DFT-PBE gives AlRu<sub>2</sub>Nb (space group P4/mmm) a bulk elastic modulus of 222 GPa.
SevenNet-l3i5+D3(BJ) (machine-learned potential) gives an ultrathin sheet of SnO<sub>2</sub> (tin(IV) oxide) (space group P-3m1) (3 layers) an energy of cleavage of 0.34 J m-2.
DFT-PBEsol predicts that Cu (copper) (space group Fm-3m) has an a-axis length of 3.577 Å, a ρ<sub>calc</sub> of 9.223 g/cm^3, a mean NN distance of 2.529 Å and a smallest interatomic separation of 2.529 Å. Measurements on Cu (Fm-3m) find a = 3.6 Å (fcc, 298 K) and a density of 8.92 g/cm³ (cubic, 293 K).
DFT (LDA) predicts that substitutional As (As<sub>C</sub>) in a sheet of C (carbon) (1 in 32) (remark: doubtful) has an electron work function of 4.58 eV.